First-principles data

Compound	Symmetry	System	Theory	Remark	Result
(001) Hf<sub>5</sub>Ru<sub>6</sub>Ta surface	Immm	20.3 Å film	PBEsol	-	near-Fermi-level density of states (DOS, window half-width ≈ 0.2 eV) 0.444 states/eV per atom
PSbTe<sub>3</sub>	C2/m	-	HSE06+D3(BJ)	doubtful	computed energy gap 0.22 eV
(100) BaCu<sub>2</sub>Si surface	Pmmn	12.5 Å film	PBEsol	doubtful	near-Fermi-level density of states (DOS, window half-width ≈ 0.2 eV) 0.393 states/eV per atom
Cs3Cl2Br	P-3m1	S substituting for Br, 1 in 4	HSE06	-	computed largest gap near E<sub>F</sub> 2.949 eV; computed highest occupied to lowest unoccupied eigenvalue gap 1.553 eV; total spin moment m<sub>s</sub> of the cell 1 Bohr magnetons; maximum local spin moment 0.513 Bohr magnetons